{"compound": "free-standing Hf0.5Zr0.5O2 slab (parent phase: monoclinic P21/c, orientation: (-111), cation layers: 6)", "system": "Hf and Zr in alternate planes, bare, doped with 2 Gd for Hf and 1 O vacancy per 44 Å² cell, dopants in the outermost cation layer", "method": "r2SCAN+rVV10", "remark": "not checked against measurements", "average ECN of Gd": 5.45, "average Gd bond length [Å]": 2.272, "average Bader charge of Gd [e]": 2.11, "minimum Gd–Gd separation [Å]": 3.52, "shortest Gd–vacancy distance d(Gd–V_O) [Å]": 2.10, "average change in bond vectors far from the dopants [Å]": 0.01}